PBE gives a sheet of MoS2 (on the lattice of MoSe2) an electron affinity of 4.93 eV.